Calculated properties

* amorphous InGaZnO4 (cooled at 3 K/ps), O atom (neighbours Zn at 1.92 Å (which has 4 O), Zn at 1.95 Å (5 O), In at 2.33 Å (5 O)), defect-free, quenched sample 2, 1 eV broadening, energy scale calibrated to ZnO's measured peak: LAK with a full core hole on r2SCAN geometries (remark: not checked against measurements; a learned potential made the glass) O K-edge absorption cross section at the 1st of 3 peaks 0.96 Mb, O K-edge XANES peak height (absolute cross section, 2nd of 3 peaks) 0.49 Mb, peak absorption cross section σ_peak at the oxygen K edge (3rd peak out of 3) 0.53 Mb
* amorphous indium-gallium oxide (3:1 In:Ga), O atom (neighbours In at 2.06 Å (which has 4 O), In at 2.09 Å (6 O), Ga at 2.18 Å (5 O), In at 2.22 Å (5 O)), defect-free, quenched sample 2, 1 eV broadening, energy scale calibrated to ZnO's measured peak: LAK with a full core hole on r2SCAN geometries (remark: not checked against measurements; a learned potential made the glass) O K-edge absorption cross section at the 1st of 3 peaks 0.95 Mb, O K-edge XANES peak height (absolute cross section, 2nd of 3 peaks) 0.74 Mb, peak absorption cross section σ_peak at the oxygen K edge (3rd peak out of 3) 0.61 Mb
* amorphous In-Ga-Zn oxide (In:Ga:Zn = 4:2:3), O atom (neighbours Zn at 1.91 Å (which has 4 O), Zn at 2.05 Å (5 O), In at 2.13 Å (6 O)), defect-free, quenched sample 4, 1 eV broadening, energy scale calibrated to ZnO's measured peak: r2SCAN with a full core hole (remark: not checked against measurements; a learned potential made the glass) absorption cross-section at the only O K-edge peak 1.00 Mb
* amorphous In-Ga-Zn-O (In:Ga:Zn = 4:1:1), O atom (neighbours Ga at 1.88 Å (which has 5 O), Ga at 1.94 Å (5 O), Zn at 2.13 Å (6 O), In at 2.49 Å (6 O)), defect-free, quenched sample 2, 1 eV broadening, energy scale calibrated to ZnO's measured peak: r2SCAN with half a core hole (remark: not checked against measurements; a learned potential made the glass) O K-edge absorption cross section at the 1st of 3 peaks 1.51 Mb, O K-edge XANES peak height (absolute cross section, 2nd of 3 peaks) 0.79 Mb, peak absorption cross section σ_peak at the oxygen K edge (3rd peak out of 3) 0.47 Mb
* amorphous In-Ga-Zn-O (In:Ga:Zn = 1:3:2), O atom (neighbours Ga at 1.95 Å (which has 5 O), Zn at 1.96 Å (4 O), Zn at 2.00 Å (4 O), In at 2.20 Å (5 O)), defect-free, quenched sample 3, 1 eV broadening, energy scale calibrated to ZnO's measured peak: LAK with a full core hole on r2SCAN geometries (remark: not checked against measurements; a learned potential made the glass) O K-edge absorption cross section at the 1st of 3 peaks 1.13 Mb, O K-edge XANES peak height (absolute cross section, 2nd of 3 peaks) 0.85 Mb, peak absorption cross section σ_peak at the oxygen K edge (3rd peak out of 3) 0.73 Mb
* amorphous In-Ga-Zn-O (In:Ga:Zn = 2:1:2), O atom (neighbours Ga at 1.81 Å (which has 4 O), Ga at 1.85 Å (4 O), Zn at 1.95 Å (4 O)), defect-free, quenched sample 1, 1 eV broadening, energy scale calibrated to ZnO's measured peak: LAK with a full core hole on r2SCAN geometries (remark: not checked against measurements; a learned potential made the glass) O K-edge absorption cross section at the 1st of 3 peaks 1.03 Mb, O K-edge XANES peak height (absolute cross section, 2nd of 3 peaks) 0.97 Mb, peak absorption cross section σ_peak at the oxygen K edge (3rd peak out of 3) 0.47 Mb
* amorphous In-Ga-Zn oxide (In:Ga:Zn = 2:2:1), O atom (neighbours Ga at 1.92 Å (which has 5 O), Zn at 2.03 Å (5 O), In at 2.14 Å (6 O), In at 2.28 Å (6 O)), defect-free, quenched sample 1, 1 eV broadening, energy scale calibrated to ZnO's measured peak: LAK with a full core hole on r2SCAN geometries (remark: not checked against measurements; a learned potential made the glass) O K-edge absorption cross section at the 1st of 3 peaks 0.93 Mb, O K-edge XANES peak height (absolute cross section, 2nd of 3 peaks) 0.59 Mb, peak absorption cross section σ_peak at the oxygen K edge (3rd peak out of 3) 0.84 Mb
* am-Ga2O3, O atom (neighbours Ga at 1.83 Å (which has 4 O), Ga at 1.83 Å (4 O), Ga at 2.02 Å (6 O)), defect-free, quenched sample 1, 1 eV broadening, energy scale calibrated to ZnO's measured peak: r2SCAN with a full core hole (remark: not checked against measurements; a learned potential made the glass) O K-edge absorption cross section at the 1st of 4 peaks 0.91 Mb, O K-edge XANES peak height (absolute cross section, 2nd of 4 peaks) 0.98 Mb, peak absorption cross section σ_peak at the oxygen K edge (3rd peak out of 4) 0.99 Mb, O K-edge NEXAFS peak height (absolute cross section, 4th of 4 peaks) 0.46 Mb
* amorphous indium-gallium oxide (1:1 In:Ga), O atom (neighbours Ga at 1.95 Å (which has 5 O), In at 2.11 Å (6 O), In at 2.16 Å (6 O)), defect-free, quenched sample 4, 1 eV broadening, energy scale calibrated to ZnO's measured peak: r2SCAN with a full core hole (remark: not checked against measurements; a learned potential made the glass) O K-edge absorption cross section at the 1st of 3 peaks 1.02 Mb, O K-edge XANES peak height (absolute cross section, 2nd of 3 peaks) 0.88 Mb, peak absorption cross section σ_peak at the oxygen K edge (3rd peak out of 3) 0.34 Mb
* amorphous In-Ga-Zn-O (In:Ga:Zn = 3:1:2), O atom (neighbours Ga at 1.83 Å (which has 4 O), Zn at 1.98 Å (4 O), In at 2.16 Å (5 O), In at 2.57 Å (5 O); 3.87 Å from the defect) at an O vacancy (charge +2; the missing O was bonded to 3 In and 1 Zn; nearest metals Zn at 1.9 Å, In at 2.3 Å, In at 2.4 Å, In at 2.6 Å and In at 3.4 Å), 1 eV broadening, energy scale calibrated to ZnO's measured peak: r2SCAN with a full core hole (remark: not checked against measurements; a learned potential made the glass; includes a lasting rearrangement of the glass) O K-edge absorption cross section at the 1st of 3 peaks 0.90 Mb, O K-edge XANES peak height (absolute cross section, 2nd of 3 peaks) 0.88 Mb, peak absorption cross section σ_peak at the oxygen K edge (3rd peak out of 3) 0.58 Mb
* amorphous In-Ga-Zn-O (In:Ga:Zn = 1:2:1), O atom (neighbours Ga at 1.85 Å (which has 4 O), Zn at 1.95 Å (4 O), In at 2.09 Å (4 O); 3.35 Å from the defect) at an O vacancy (charge 0; the missing O was bonded to 1 In, 2 Ga and 1 Zn; nearest metals Ga at 1.6 Å, In at 1.6 Å, Zn at 1.9 Å, Ga at 3.2 Å and Ga at 3.2 Å), 1 eV broadening, energy scale calibrated to ZnO's measured peak: r2SCAN with a full core hole (remark: not checked against measurements; a learned potential made the glass; includes a lasting rearrangement of the glass) absorption cross-section at the only O K-edge peak 1.18 Mb
* amorphous In-Ga-Zn-O (In:Ga:Zn = 1:3:6), O atom (neighbours Ga at 1.80 Å (which has 4 O), Zn at 1.96 Å (5 O), In at 2.14 Å (5 O)), defect-free, quenched sample 2, 1 eV broadening, energy scale calibrated to ZnO's measured peak: r2SCAN with half a core hole (remark: not checked against measurements; a learned potential made the glass) O K-edge absorption cross section at the 1st of 2 peaks 0.85 Mb, O K-edge XANES peak height (absolute cross section, 2nd of 2 peaks) 1.19 Mb
* amorphous In-Ga-Zn-O (In:Ga:Zn = 1:1:4), O atom (neighbours Zn at 1.96 Å (which has 4 O), In at 2.06 Å (5 O), Zn at 2.07 Å (5 O), Zn at 2.24 Å (5 O)), defect-free, quenched sample 3, 1 eV broadening, energy scale calibrated to ZnO's measured peak: r2SCAN with half a core hole (remark: not checked against measurements; a learned potential made the glass) O K-edge absorption cross section at the 1st of 3 peaks 1.03 Mb, O K-edge XANES peak height (absolute cross section, 2nd of 3 peaks) 0.92 Mb, peak absorption cross section σ_peak at the oxygen K edge (3rd peak out of 3) 0.91 Mb
* amorphous indium-zinc oxide (1:1 In:Zn), O atom (of a hydroxyl; neighbours In at 2.15 Å (which has 6 O), In at 2.16 Å (5 O), In at 2.64 Å (6 O); H at 0.970 Å; 0.97 Å from the defect) at interstitial H (charge +1; as a hydroxyl; nearest metals In at 2.5 Å, In at 2.6 Å, In at 2.9 Å, In at 3.2 Å and Zn at 3.2 Å), 1 eV broadening, energy scale calibrated to ZnO's measured peak: LAK with a full core hole on r2SCAN geometries (remark: not checked against measurements; a learned potential made the glass; includes a lasting rearrangement of the glass) O K-edge absorption cross section at the 1st of 2 peaks 1.72 Mb, O K-edge XANES peak height (absolute cross section, 2nd of 2 peaks) 0.68 Mb
* amorphous In-Ga-Zn-O (In:Ga:Zn = 2:1:1), O atom (of a hydroxyl; neighbours Zn at 2.04 Å (which has 4 O), In at 2.14 Å (6 O), Ga at 2.18 Å (5 O); H at 1.022 Å; 1.02 Å from the defect) at interstitial H (charge +1; as a hydroxyl; nearest metals Zn at 2.4 Å, Ga at 2.5 Å, In at 2.6 Å, In at 2.7 Å and In at 2.7 Å), 1 eV broadening, energy scale calibrated to ZnO's measured peak: r2SCAN with half a core hole (remark: not checked against measurements; a learned potential made the glass) O K-edge absorption cross section at the 1st of 3 peaks 0.77 Mb, O K-edge XANES peak height (absolute cross section, 2nd of 3 peaks) 0.77 Mb, peak absorption cross section σ_peak at the oxygen K edge (3rd peak out of 3) 1.78 Mb
* amorphous indium-zinc oxide (1:3 In:Zn), O atom (neighbours Zn at 2.02 Å (which has 4 O), Zn at 2.03 Å (4 O), Zn at 2.08 Å (4 O), In at 2.17 Å (6 O)), defect-free, quenched sample 4, 1 eV broadening, energy scale calibrated to ZnO's measured peak: r2SCAN with half a core hole (remark: not checked against measurements; a learned potential made the glass) O K-edge absorption cross section at the 1st of 3 peaks 1.48 Mb, O K-edge XANES peak height (absolute cross section, 2nd of 3 peaks) 0.81 Mb, peak absorption cross section σ_peak at the oxygen K edge (3rd peak out of 3) 0.48 Mb
* amorphous In-Ga-Zn-O (In:Ga:Zn = 10:1:1), O atom (neighbours Ga at 1.88 Å (which has 4 O), In at 2.05 Å (5 O), Zn at 2.18 Å (5 O), In at 2.22 Å (6 O)), defect-free, quenched sample 4, 1 eV broadening, energy scale calibrated to ZnO's measured peak: LAK with a full core hole on r2SCAN geometries (remark: not checked against measurements; a learned potential made the glass) absorption cross-section at the only O K-edge peak 0.98 Mb
* amorphous In-Ga-Zn-O (In:Ga:Zn = 5:1:6), O atom (neighbours In at 2.02 Å (which has 5 O), In at 2.19 Å (6 O), In at 2.20 Å (7 O); 2.93 Å from the defect) at an O vacancy (charge +2; the missing O was bonded to 1 In and 3 Zn; nearest metals Zn at 1.8 Å, Zn at 2.4 Å, Zn at 2.5 Å, Zn at 2.9 Å and In at 3.2 Å), 1 eV broadening, energy scale calibrated to ZnO's measured peak: r2SCAN with a full core hole (remark: not checked against measurements; a learned potential made the glass) O K-edge absorption cross section at the 1st of 3 peaks 0.80 Mb, O K-edge XANES peak height (absolute cross section, 2nd of 3 peaks) 0.71 Mb, peak absorption cross section σ_peak at the oxygen K edge (3rd peak out of 3) 0.46 Mb